Calculated properties

Compound  Symmetry  System  Functional  Remark  Result
BaCuSi  P4/nmm  (100) surface, 8.3 Å film  PET-OMAD-S (machine-learned potential)  -  surface energy 0.64 J/m2
FeSn2  I4/mcm  Re substituting for Sn, 1 in 16  rVV10  not the ground state  density of states within about 0.4 eV of the Fermi level 0.679 states/eV per atom; spin polarisation near the Fermi level -19.66 %; net spin moment of the cell 11.75 μB; largest spin moment on one atom 1.540 μB